First-principles data

BeAl2Te4 (space group Amm2); r²SCAN+rVV10; density 4.61 g/cm³; energy above competing phases 91 meV/atom; cohesive energy 3.48 eV/atom
Pb5InTe4 (space group I4/mmm); r²SCAN+rVV10; density 8.28 g/cm³; energy above competing phases 80 meV/atom; cohesive energy 3.13 eV/atom; states at Fermi level 0.35 per eV per atom
YMgScS4 (space group Imma); r2SCAN; density 2.94 g/cm³; energy above competing phases 16 meV/atom; cohesive energy 5.21 eV/atom
BaSr6PbBe4Ti7O26 (space group Cm); r2SCAN; density 5.27 g/cm³; energy above competing phases 46 meV/atom; cohesive energy 6.27 eV/atom
Cs4TlInSb4 (space group Pnma); r²SCAN+rVV10; density 5.01 g/cm³; energy above competing phases 14 meV/atom; cohesive energy 2.45 eV/atom
Ba4SrFeSb2O12 (space group I4/mmm); r²SCAN+U; density 6.41 g/cm³; energy above competing phases 34 meV/atom
Tl2ReTcS4 (space group P1); r²SCAN+rVV10; density 7.30 g/cm³; energy above competing phases 8 meV/atom; cohesive energy 4.56 eV/atom
Ta3V3C (space group Fd-3m); r2SCAN; density 11.79 g/cm³; energy above competing phases 22 meV/atom; cohesive energy 6.85 eV/atom; states at Fermi level 0.85 per eV per atom
Nd2LuGa5O12 (space group I41/acd); r2SCAN; density 6.95 g/cm³; energy above competing phases 5 meV/atom
Te8S (space group C2); r²SCAN+rVV10; density 5.89 g/cm³; energy above competing phases 10 meV/atom; cohesive energy 2.56 eV/atom
Li4IrGa2 (space group R-3m); r2SCAN; density 5.83 g/cm³; energy above competing phases 18 meV/atom; cohesive energy 3.11 eV/atom; states at Fermi level 0.35 per eV per atom
Cs6Ta5ReOCl4F30 (space group P1); r²SCAN+rVV10; density 4.82 g/cm³; energy above competing phases 35 meV/atom; cohesive energy 5.13 eV/atom
Ta8MoGa2Sn (space group P42/mmc); r2SCAN; density 14.31 g/cm³; energy above competing phases 101 meV/atom; cohesive energy 6.64 eV/atom; states at Fermi level 1.14 per eV per atom
LiV2O4 (space group Fd-3m); SCAN; density 4.16 g/cm³; states at Fermi level 0.12 per eV per atom
Ge2Se3 (space group R-3m); vdW-DF-cx; density 5.84 g/cm³; energy above competing phases 2 meV/atom; states at Fermi level 0.45 per eV per atom
MoGe (space group Pnma); r2SCAN; density 8.69 g/cm³; energy above competing phases 123 meV/atom; cohesive energy 4.78 eV/atom; states at Fermi level 0.23 per eV per atom
Ga3AsS3 (space group Pmn21); r²SCAN+rVV10; density 4.08 g/cm³; energy above competing phases 22 meV/atom; cohesive energy 3.74 eV/atom
HfSnS3 (space group P21/c); r2SCAN; density 5.57 g/cm³; energy above competing phases 45 meV/atom; cohesive energy 4.94 eV/atom; vs measured: HfSnS3 (orthorhombic, Pnma): density 5.578 g/cm³ (calculated from X-ray cell)
NaYMg2S4 (space group P-3m1); r2SCAN; density 2.63 g/cm³; energy above competing phases 48 meV/atom; cohesive energy 4.41 eV/atom
CoNi2 (space group I4/mmm); r2SCAN; density 9.24 g/cm³; energy above competing phases 6 meV/atom; cohesive energy 4.69 eV/atom; states at Fermi level 0.76 per eV per atom
CaF2-type PtGa2; r2SCAN; density 10.63 g/cm³; energy above competing phases -44 meV/atom; cohesive energy 4.40 eV/atom; states at Fermi level 0.36 per eV per atom
Pt2SnS6 (space group P-3m1); r²SCAN+rVV10; density 6.42 g/cm³; energy above competing phases 27 meV/atom; cohesive energy 4.26 eV/atom
AlSbB2O6 (space group C2/c); rev-vdW-DF2; density 4.93 g/cm³; energy above competing phases 100 meV/atom
gallium borate (GaBO3) (space group P21); r2SCAN; density 4.17 g/cm³; energy above competing phases 90 meV/atom; cohesive energy 5.76 eV/atom